Computed values

Crystal  Case  Method  Remark  Result
(10-10) LaCl₃ surface  ligand transfer Cl* + Sn(acac)2 → acac* + SnCl(acac), which hands acac to a top La atom (originally bonded to 8 Cl), 1.96 nm² cell  RPBE//r²SCAN+rVV10  not checked against measurements  energy of the most strongly bound state found (relative to the separated reactants) -0.45 eV; reaction energy (from the most strongly bound state found to the separated products) 0.04 eV
5-coordinate surface site on α-AlF₃(01-12)  ligand transfer F* + HBr → Br* + HF, which hands Br to a top Al atom (originally bonded to 5 F), 1.92 nm² cell  HSE06-D3(BJ)//r²SCAN+rVV10  not checked against measurements  energy of the most strongly bound state found (relative to the separated reactants) -1.21 eV
(10-10) surface of fluorinated wurtzite-type ZnO, 11.9 F atoms/nm²  ligand transfer F* + SiHCl(CH3)2 → Cl* + SiHF(CH3)2, which hands Cl to a top Zn atom (originally bonded to 4 F and 1 O), 1.34 nm² cell  RPBE//r²SCAN+rVV10  not checked against measurements; the surface is metastable, as it has a lower form  energy of the most strongly bound state found (relative to the separated reactants) -0.43 eV; reaction energy (from the most strongly bound state found to the separated products) -0.32 eV
fluorinated α-Al₂O₃(0001), θ(F) = 10.2 nm⁻²  ligand transfer F* + Sn(acac)2 → acac* + SnF(acac), which hands acac to a top Al atom (originally bonded to 2 O and 2 F), 1.37 nm² cell  r²SCAN+rVV10  not checked against measurements; the starting site has a lower form  energy of the most strongly bound state found (relative to the separated reactants) -3.40 eV; reaction energy (from the most strongly bound state found to the separated products) 1.93 eV
(0001) LaF₃ surface  ligand transfer F* + NbCl5 → Cl* + NbFCl4, which hands Cl to a top La atom (originally bonded to 9 F), 1.33 nm² cell  HSE06-D3(BJ)//r²SCAN+rVV10  not checked against measurements  energy of the most strongly bound state found (relative to the separated reactants) -2.41 eV; reaction energy (from the most strongly bound state found to the separated products) 1.97 eV
(110) MgF₂ surface  ligand transfer F* + SiBr4 → Br* + SiFBr3, which hands Br to a top Mg atom (originally bonded to 5 F), 1.58 nm² cell  rev-vdW-DF2//r²SCAN+rVV10  not checked against measurements  energy of the most strongly bound state found (relative to the separated reactants) -0.83 eV
ZnF₂(110) surface with one added formula unit of ZnF₂  ligand transfer F* + HCl → Cl* + HF, which hands Cl to the added Zn atom (originally bonded to 5 F), 1.65 nm² cell  r²SCAN+rVV10  not checked against measurements  energy of the most strongly bound state found (relative to the separated reactants) -1.11 eV
fluorinated m-ZrO₂(-111) with 18.0 F/nm²  ligand transfer F* + Ga(CH3)3 → CH3* + GaF(CH3)2, which hands CH3 to a top Zr atom (originally bonded to 5 F and 3 O), 1.33 nm² cell  r²SCAN+rVV10  not checked against measurements; the starting site has a lower form; the surface is metastable, as it has a lower form  energy of the most strongly bound state found (relative to the separated reactants) -1.04 eV; reaction energy (from the most strongly bound state found to the separated products) 2.01 eV